Simulation summary

At the DFT-PBEsol level, trigonal BeMg2Se2Te (P3m1, No. 156) shows a static dielectric constant ε0 of 8.